Simulation summary

AgCu₃ (P4/mmm)
functional: r²SCAN
remark: metallic, and in good metals electrons carry most of the heat
bulk modulus divided by modulus of rigidity: 3.64
vl: 4.49 km/s
transverse sound velocity: 2.02 km/s
Debye-averaged speed of sound: 2.27 km/s
Debye temp.: 288 K
minimum lattice thermal conductivity: 0.86 W/(m·K)

ferroelastic K₃NaSe₂O₈
functional: r²SCAN
bulk modulus divided by modulus of rigidity: 1.63
vl: 4.38 km/s
transverse sound velocity: 2.55 km/s
Debye-averaged speed of sound: 2.83 km/s
Debye temp.: 335 K
minimum lattice thermal conductivity: 0.84 W/(m·K)